{"compound": "tetragonal ZrAgZn2", "space_group": "P4/mmm, #123", "system": "Na substituting for Zr, substitution level 1/8", "method": "HSE06", "remark": "doubtful: it includes the strain energy of another functional's geometry", "substitution energy [eV]": 1.50}
{"compound": "hexagonal TiB2", "system": "Li substituting for Ti, substitution level 1/8", "method": "HSE06", "substitution energy [eV]": 3.76}
{"compound": "hexagonal ScCuIn", "space_group": "P63/mmc, #194", "system": "Hf substituting for Sc, substitution level 1/12", "method": "r²SCAN", "substitution energy [eV]": 0.66}
{"compound": "monoclinic Cu3In", "space_group": "C2/m, #12", "system": "Ga substituting for In, substitution level 1/8", "method": "LDA", "remark": "doubtful: it includes the strain energy of another functional's geometry", "substitution energy [eV]": -0.55}